## Ga$_{2}$Li$_{2}$ScCa (P$\bar{3}$m1, trigonal)
HSE results
remark: without LO-TO splitting
highest Γ-point phonon frequency: 400 cm-1

## MgNaP (P4/nmm, tetragonal)
GGA-PBEsol results
cell volume per atom: 21 Å^3/atom

## rhombohedral Cd5SSeTe3 (R3m, #160), uniaxial strain ∥ [0001]: -1.6%
r2SCAN+rVV10 results
computed E$_{g}$^dir: 0.596 eV

## AlGa$_{3}$In$_{2}$P$_{6}$ (Pmm2, orthorhombic)
r²SCAN results
remark: doubtful
m$_{e}$*: 0.20 m_0

## LaCaSe$_{2}$ (R$\bar{3}$m, rhombohedral)
r²SCAN results
D$_{calc}$: 5.135 g cm⁻³
mean nearest-neighbor separation: 2.985 angstrom
lattice parameter a: 4.229 angstrom
cell parameter along the c axis: 21.10 angstrom
avg. NN distance at the La site (6 neighbors): 3.060 angstrom

## AlGaInAs$_{3}$ (P3m1, trigonal)
mBJ results
directionally averaged hole effective mass (harmonic mean): 0.213 m_0

## Au$_{2}$RbCsH$_{6}$ (I$\bar{4}$m2, tetragonal)
r2SCAN+D3(BJ) results
directionally averaged hole effective mass (harmonic mean): 0.484 m_0
largest normal-mode wavenumber at the simulation cell's Brillouin-zone center: 2008 cm-1

## Bi$_{2}$SnMg (I$\bar{4}$2d, tetragonal)
PET-OMat-S (machine-learned potential) results
Voigt–Reuss–Hill shear modulus: 9.33 GPa
Hill Young's modulus E$_{H}$: 25.35 GPa
elastic stiffness coefficient c$_{11}$: 35.33 GPa
elastic stiffness coefficient c$_{12}$: 26.99 GPa
elastic stiffness coefficient c$_{13}$: 26.34 GPa
elastic stiffness coefficient c$_{33}$: 38.78 GPa

## Si7Ge9 (P3m1), +0.8% uniaxial strain along [0001]
evGW@r2SCAN results
computed VBM–CBM gap: 0.7 eV

## NiSr$_{2}$Ge (R3m, rhombohedral)
r²SCAN results
formation energy from the elements: -0.4 eV/atom

## C15 Ni$_{2}$La
LDA (VWN) results
N(E) within ~0.2 eV of E$_{F}$: 0.587 states/eV per atom

## SnIn$_{2}$Au$_{2}$Sb (P$\bar{4}$m2, tetragonal)
HSE results
computed VBM–CBM gap: 0.0 eV